Computed values

| Crystal | Symmetry | System | Theory | Remark | Result |
|---|---|---|---|---|---|
| hexagonal NaLa2C3O9F | P-6m2, hexagonal | P atom occupying an O lattice site (3-fold site), 1 in 27 | r2SCAN+rVV10 | - | net magnetic moment of the simulation cell (spin only) 1 μ_B; highest spin magnetic moment among all atomic sites 0.236 μ_B |
| rhombohedral SrSnS3 (strontium tin sulfide) | R-3, rhombohedral | vanadium atom occupying a Sn lattice site, 1 in 6 | r2SCAN+D3(BJ) | - | net magnetic moment of the simulation cell (spin only) 1 μ_B; highest spin magnetic moment among all atomic sites 1.046 μ_B |
| triclinic SiO2 | P1, triclinic | Au atom occupying a Si lattice site (site 2 of 4), 1 in 8 | LDA | - | net magnetic moment of the simulation cell (spin only) 1 μ_B; highest spin magnetic moment among all atomic sites 0.347 μ_B |
| ilmenite-type ZnTiO3 | - | Re atom occupying a Ti lattice site, 1 in 8 | r2SCAN+D3(BJ) | - | net magnetic moment of the simulation cell (spin only) 3 μ_B |
| tetragonal intermetallic CoPd6Zn | P4/mmm, tetragonal | neutral Zn vacancy, 32-atom cell | r²SCAN | doubtful | net magnetic moment of the simulation cell (spin only) 14.37 μ_B |
| triclinic CuPbAsO4 | P-1, triclinic | neutral native O interstitial, 28-atom cell | MGGAC | - | net magnetic moment of the simulation cell (spin only) 1.998 μ_B; highest spin magnetic moment among all atomic sites 0.629 μ_B |
| tetragonal KNaSmNbO5 | P4/nmm, tetragonal | neutral Na antisite on the K site, 36-atom cell | r²SCAN | - | net magnetic moment of the simulation cell (spin only) 20 μ_B |
| cubic pyrochlore Ca2Ta2O7 | - | Au atom occupying a Ca lattice site, 1 in 8 | r²SCAN | - | net magnetic moment of the simulation cell (spin only) 0.999 μ_B; highest spin magnetic moment among all atomic sites 0.570 μ_B |
| rhombohedral Zn2BiSbO6 | R-3, rhombohedral | N atom occupying an O lattice site, 1 in 18 | LDA | doubtful | net magnetic moment of the simulation cell (spin only) 0.362 μ_B; highest spin magnetic moment among all atomic sites 0.102 μ_B |
| tetragonal intermetallic Mg3Pt12Bi | P4/mmm, tetragonal | Ni atom occupying a Pt lattice site (site 3 of 5), 1 in 24 | PBEsol | doubtful | net magnetic moment of the simulation cell (spin only) 0.491 μ_B |
| Mo4S5Se2Te | - | Sb atom occupying a Se lattice site (site 2 of 2) in a sheet, 1 in 8 | PBEsol | - | net magnetic moment of the simulation cell (spin only) 1 μ_B; highest spin magnetic moment among all atomic sites 0.155 μ_B |
| monoclinic K2H2MnOF5 | P2_1/m, monoclinic | N atom occupying an O lattice site, 1 in 4 | PBEsol | not the ground state; doubtful: the moment doesn't fit the electron count, so bands are partly filled on this k-mesh | net magnetic moment of the simulation cell (spin only) 15.88 μ_B; highest spin magnetic moment among all atomic sites 3.235 μ_B |